First-principles data

At the PET-OMat-S+D3(BJ) (machine-learned potential) level, ordered SnTe0.25Se0.25S1.5 in C2, no. 5 (periodic 1/1 multilayer) (remark: doubtful: it relaxed to a cell whose proportions differ from the given one's by over 8%) shows a bulk modulus of 18 GPa.

According to LAK, FeCuNi2 in P2/m (remark: doubtful: it includes the strain energy of another functional's geometry) has an energy of formation of 0.05 eV per atom.

At the HSE06@PBE level, an isolated sheet of GaS shows an electron affinity of 3.48 eV.

According to PBE+D3(BJ), Ag2GaAlS4 in I-4 (remark: doubtful: it includes the strain energy of another functional's geometry) has an energy of formation of -0.69 eV per atom.

At the rev-vdW-DF2 level, an isolated sheet of TiSSe (bilayer, 0° twist, S atop Ti) (remark: doubtful) shows a work function of 5.63 eV.

At the LDA level, monoclinic Sc$_2$TaNbO$_8$ in P2 ((1+1) SL) shows a mean distance from Nb to its 6 nearest neighbours of 1.981 Å.

According to PBE, orthorhombic MnCoPtNi in Pmmm has a volume of 12.7 Å³ per atom.

At the PBE level, monoclinic SrMgZnN$_2$ in P2/m ((1+1) SL) shows a hole mass (harmonic mean over directions) of 0.357 m_e.

According to PBEsol, orthorhombic HfZr$_3$C$_2$N$_2$ in Pmm2 ((2+2) SL) has a volume of 12.2 Å³ per atom.

At the PBEsol level, hexagonal TiZrN$_2$ in P$\bar{6}$m2 shows a density of states within about 0.4 eV of the Fermi level of 0.293 states/eV per atom.

According to MACE-MPA-0 (machine-learned potential), hexagonal TaNbC$_2$ in P$\bar{6}$m2 has a volume of 13.1 Å³ per atom.

At the PBE level, tetragonal NiPd in P4/mmm ((3+3) SL) shows a net moment of 0.46 μB per atom.